DFT results

MgSrP3O2N5 (space group P21/c, No. 14), temperature: 600 K; r2SCAN meta-GGA; lattice thermal conductivity along the a axis within a single 100 nm grain 2.2 W/m-K; lattice thermal conductivity along the b axis within a single 100 nm grain 2.0 W/m-K; lattice thermal conductivity along the c axis within a single 100 nm grain 1.8 W/m-K
AlGa2Ag3Se6 (space group I-4, No. 82); r2SCAN meta-GGA (remark: signs depend on the cell's orientation); piezoelectric stress coefficient e14 -0.28 C/m2; piezoelectric stress coefficient e15 0.00 C/m2; piezoelectric stress coefficient e31 0.00 C/m2; piezoelectric stress coefficient e36 -0.03 C/m2